DFT results

According to r2SCAN meta-GGA, K₂HfO₂(O₂) (C2/c) has a ΔEf of -2.37 eV per atom. According to r2SCAN+rVV10, K2Y5Bi4Se2 (R-3m) has a ΔEf of -1.31 eV per atom. At the HSE06 hybrid DFT level, YBiFeCrO₆ (Pc) shows a ΔEf of -2.22 eV per atom. At the revTPSS level, LaNiSi₂ (Cmcm) shows a ΔEf of -0.89 eV per atom.